Simulation summary

Crystal  Space group  Functional  Result
Li2CeN2  P-3m1  DFT-r2SCAN  N-site Vzz 0.64 ×10²¹ V/m²; EFG asymmetry parameter η at the N site 0.00; N NQCC (absolute value) 0.315 MHz; highest nuclear quadrupole resonance frequency of nitrogen 0.236 MHz
FeNi4Pt  C2/m  DFT-r2SCAN  Fe-site Vzz 1.08 ×10²¹ V/m²; EFG asymmetry parameter η at the Fe site 0.40
MgAl2Te2Se2  C2  r2SCAN+rVV10  Mg-site Vzz -0.66 ×10²¹ V/m²; EFG asymmetry parameter η at the Mg site 0.59; Mg NQCC (absolute value) 3.19 MHz; highest nuclear quadrupole resonance frequency of magnesium 0.905 MHz; Te-site Vzz -22.0 ×10²¹ V/m²; EFG asymmetry parameter η at the Te site 0.86
Y6SbAs3Se2  C2/m  r2SCAN+rVV10  Sb-site Vzz 1.71 ×10²¹ V/m²; EFG asymmetry parameter η at the Sb site 0.22; Sb NQCC (absolute value) 22.4 MHz; highest nuclear quadrupole resonance frequency of antimony 6.67 MHz; Se-site Vzz -1.23 ×10²¹ V/m²; EFG asymmetry parameter η at the Se site 0.31
CsAlF4·2H2O  C2/c  DFT-r2SCAN  Cs-site Vzz 5.38 ×10²¹ V/m²; EFG asymmetry parameter η at the Cs site 0.36; Cs NQCC (absolute value) 0.446 MHz; highest nuclear quadrupole resonance frequency of cesium 0.094 MHz; Al-site Vzz 1.22 ×10²¹ V/m²; EFG asymmetry parameter η at the Al site 0.33
SrMgRhGe2  I-4m2  DFT-r2SCAN  Sr-site Vzz -0.03 ×10²¹ V/m²; Mg-site Vzz 0.34 ×10²¹ V/m²; EFG asymmetry parameter η at the Mg site 0.00; Mg NQCC (absolute value) 1.63 MHz; highest nuclear quadrupole resonance frequency of magnesium 0.488 MHz; Rh-site Vzz 0.50 ×10²¹ V/m²
Fr2Hg3Po2  C2/m  r2SCAN+rVV10  Fr-site Vzz 12.8 ×10²¹ V/m²; EFG asymmetry parameter η at the Fr site 0.30; Po-site Vzz 67.2 ×10²¹ V/m²; EFG asymmetry parameter η at the Po site 0.86
LuCo(CO3)2  R-3  r2SCAN+U  Lu-site Vzz -4.30 ×10²¹ V/m²; EFG asymmetry parameter η at the Lu site 0.00; Lu NQCC (absolute value) 363 MHz; highest nuclear quadrupole resonance frequency of lutetium 77.8 MHz; Co-site Vzz 0.015 ×10²¹ V/m²; EFG asymmetry parameter η at the Co site 0.66
NaCd2GaF8  Cmmm  DFT-r2SCAN  Na-site Vzz -2.00 ×10²¹ V/m²; EFG asymmetry parameter η at the Na site 0.76; Na NQCC (absolute value) 5.03 MHz; highest nuclear quadrupole resonance frequency of sodium 2.75 MHz; Cd-site Vzz -3.87 ×10²¹ V/m²; EFG asymmetry parameter η at the Cd site 0.25
Ba2Fe2AlF11  P32  r2SCAN+U  Al-site Vzz 1.35 ×10²¹ V/m²; EFG asymmetry parameter η at the Al site 0.68; Al NQCC (absolute value) 4.78 MHz; highest nuclear quadrupole resonance frequency of aluminum 1.33 MHz
K2SrNpO4  P2/m  r2SCAN+U  Sr-site Vzz 9.81 ×10²¹ V/m²; EFG asymmetry parameter η at the Sr site 0.61; Sr NQCC (absolute value) 72.3 MHz; highest nuclear quadrupole resonance frequency of strontium 11.7 MHz
Ca3LaZn8  P3m1  DFT-r2SCAN  La-site Vzz 2.55 ×10²¹ V/m²; EFG asymmetry parameter η at the La site 0.00; La NQCC (absolute value) 12.7 MHz; highest nuclear quadrupole resonance frequency of lanthanum 2.72 MHz
Hf2GeAs  R-3m  DFT-r2SCAN  Hf-site Vzz 0.15 ×10²¹ V/m²; EFG asymmetry parameter η at the Hf site 0.00; Hf NQCC (absolute value) 12.6 MHz; highest nuclear quadrupole resonance frequency of hafnium 2.70 MHz; Ge-site Vzz 0.13 ×10²¹ V/m²; EFG asymmetry parameter η at the Ge site 0.00
Ca3NiAl3Si2  P-62m  DFT-r2SCAN  Si-site Vzz -5.41 ×10²¹ V/m²; EFG asymmetry parameter η at the Si site 0.00
Hf2V2C3  C2/m  DFT-r2SCAN  Hf-site Vzz 13.0 ×10²¹ V/m²; EFG asymmetry parameter η at the Hf site 0.00; Hf NQCC (absolute value) 1056 MHz; highest nuclear quadrupole resonance frequency of hafnium 226 MHz; V-site Vzz -7.07 ×10²¹ V/m²; EFG asymmetry parameter η at the V site 0.40
LaAg2Sn2  P21/m  DFT-r2SCAN  La-site Vzz 4.94 ×10²¹ V/m²; EFG asymmetry parameter η at the La site 0.02; La NQCC (absolute value) 24.6 MHz; highest nuclear quadrupole resonance frequency of lanthanum 5.27 MHz
PbCrPaO6  P312  DFT-r2SCAN  Pb-site Vzz 11.1 ×10²¹ V/m²; EFG asymmetry parameter η at the Pb site 0.01; Cr-site Vzz -0.02 ×10²¹ V/m²; EFG asymmetry parameter η at the Cr site 0.05; Cr NQCC (absolute value) 0.071 MHz; highest nuclear quadrupole resonance frequency of chromium 0.036 MHz
Zr2PI2  P-3m1  r2SCAN+rVV10  I-site Vzz 7.76 ×10²¹ V/m²; EFG asymmetry parameter η at the I site 0.00; I NQCC (absolute value) 129 MHz; highest nuclear quadrupole resonance frequency of iodine 38.7 MHz
LuPu2O4  Fd-3m  r2SCAN+U  Lu-site Vzz 1.56 ×10²¹ V/m²; EFG asymmetry parameter η at the Lu site 0.75; Lu NQCC (absolute value) 131 MHz; highest nuclear quadrupole resonance frequency of lutetium 26.5 MHz; O-site Vzz -0.95 ×10²¹ V/m²; EFG asymmetry parameter η at the O site 0.04
BaAu4Al4  I4/m  DFT-r2SCAN  Ba-site Vzz 10.8 ×10²¹ V/m²; EFG asymmetry parameter η at the Ba site 0.00; Ba NQCC (absolute value) 61.9 MHz; highest nuclear quadrupole resonance frequency of barium 30.9 MHz; Al-site Vzz 1.34 ×10²¹ V/m²; EFG asymmetry parameter η at the Al site 0.85
La5ScAg4  P4/mmm  DFT-r2SCAN  Sc-site Vzz 3.30 ×10²¹ V/m²; EFG asymmetry parameter η at the Sc site 0.00; Sc NQCC (absolute value) 17.6 MHz; highest nuclear quadrupole resonance frequency of scandium 3.76 MHz
HfZr2InB  P4/mmm  DFT-r2SCAN  Hf-site Vzz -62.6 ×10²¹ V/m²; EFG asymmetry parameter η at the Hf site 0.00; Hf NQCC (absolute value) 5100 MHz; highest nuclear quadrupole resonance frequency of hafnium 1093 MHz; Zr-site Vzz -25.0 ×10²¹ V/m²; EFG asymmetry parameter η at the Zr site 0.03
ZrCu2Al2  I4/mmm  DFT-r2SCAN  Zr-site Vzz 4.99 ×10²¹ V/m²; EFG asymmetry parameter η at the Zr site 0.00; Zr NQCC (absolute value) 21.2 MHz; highest nuclear quadrupole resonance frequency of zirconium 6.37 MHz; Cu-site Vzz 0.44 ×10²¹ V/m²; EFG asymmetry parameter η at the Cu site 0.00
Ca4YSe5  I4/mmm  r2SCAN+rVV10  Y-site Vzz -2.49 ×10²¹ V/m²; EFG asymmetry parameter η at the Y site 0.00